DFT results

PET-OMat-S (machine-learned potential) gives the FeCo2Pd2(100) surface (C2/m) (10.9 Å thick film) a surface energy per unit area of 1.98 J m-2. EAM (force field) gives the Co(111) surface (Fm-3m) (4.0 Å thick film) a surface energy per unit area of 3.06 J m-2. In the lab, Co (Fm-3m) shows a mean surface energy of 2.282 J/m² (high temperature, near melting point). PET-MAD-S 1.6 (machine-learned potential) predicts that the (0001) surface of C40 NbSi2 (P6222) (6.6 Å film) has a surface energy per unit area of 2.27 J m-2. DFT (PBE) predicts that the WRu(11-20) surface (R-3m) (8.3 Å thick film) (remark: doubtful: it includes the strain energy of another functional's geometry) has a surface energy per unit area of 2.70 J m-2. r²SCAN+D3(BJ) predicts that the MgCuO3(0001) surface (R-3) (4.6 Å thick film) (remark: doubtful: it includes the strain energy of another functional's geometry) has a surface energy per unit area of 1.37 J m-2. DFT (PBEsol) predicts that the (11-20) surface of wurtzite ZnS (P63mc) (7.7 Å film) (remark: doubtful: it includes the strain energy of another functional's geometry) has a surface energy per unit area of 0.55 J m-2. DFT (PBEsol) gives the orthorhombic Ti3Sn(001) surface (9.4 Å thick film) a surface energy per unit area of 1.76 J m-2. SevenNet-0 (machine-learned potential) predicts that the (11-20) surface of CdZnO2 (R3m) (8.4 Å film) has a surface energy per unit area of 0.60 J m-2. PET-OMat-S (machine-learned potential) gives the NiMn(10-10) surface (R-3m) (3.5 Å thick film) a surface energy per unit area of 2.36 J m-2. DFT (r2SCAN) gives the TaWMo(010) surface (Amm2) (6.8 Å thick film) a surface energy per unit area of 3.23 J m-2. EAM (force field) gives the Ti2MoAl(110) surface (Fm-3m) (8.9 Å thick film) a surface energy per unit area of 1.36 J m-2. DFT (PBE) predicts that the Sn2SeTe(11-20) surface (R-3m) (4.3 Å thick film) (remark: doubtful: it includes the strain energy of another functional's geometry) has a surface energy per unit area of 0.13 J m-2. PET-OMat-S (machine-learned potential) predicts that the SiO2(100) surface (Pna2_1) (5.1 Å thick film) has a surface energy per unit area of 0.68 J m-2. When SiO2 (phase not stated) is measured, the mean surface energy is 0.287 J/m² (surface free energy in vacuo). DFT (PBEsol) gives the Sc2O3(0001) surface (P-3m1) (22.2 Å thick film) a surface energy per unit area of 0.61 J m-2. DFT (PBE) predicts that the Ni2CuSn(100) surface (Ama2) (8.5 Å thick film) (remark: doubtful: it includes the strain energy of another functional's geometry) has a surface energy per unit area of 1.06 J m-2. DFT (PBEsol) predicts that the TiSi(100) surface (Cmmm) (5.4 Å thick film) has a surface energy per unit area of 1.82 J m-2. r²SCAN+rVV10 gives the W2MoSi6(001) surface (C222) (19.8 Å thick film) a surface energy per unit area of 2.38 J m-2. r²SCAN+rVV10 predicts that the (11-20) surface of CaFCl (P63/mmc) (7.9 Å film) has a surface energy per unit area of 0.70 J m-2. DFT (PBE) gives the MgZnTe2(11-20) surface (P3m1) (11.2 Å thick film) a surface energy per unit area of 0.23 J m-2. DFT (PBE) gives the PtPb(10-10) surface (P6_3/mmc) (3.7 Å thick film) (remark: doubtful: it includes the strain energy of another functional's geometry) a surface energy per unit area of 0.67 J m-2. DFT-LDA predicts that the MnP-type PtGe(010) surface (7.4 Å thick film) (remark: doubtful: it includes the strain energy of another functional's geometry) has a surface energy per unit area of 1.63 J m-2. MEAM (force field) predicts that the L12 Fe3Pd(111) surface (Pm-3m) (6.5 Å thick film) has a surface energy per unit area of 1.98 J m-2. DFT (PBEsol) gives the NiHgAl4(11-20) surface (R-3m) (4.1 Å thick film) a surface energy per unit area of 1.23 J m-2. DFT (r2SCAN) predicts that the polar orthorhombic ZrO2(100) surface (10.5 Å thick film) (remark: doubtful: it includes the strain energy of another functional's geometry) has a surface energy per unit area of 1.45 J m-2. As measured, ZrO2 (monoclinic, P21/c) has a mean surface energy of 1.9 J/m² (surface enthalpy, derived from calorimetric data).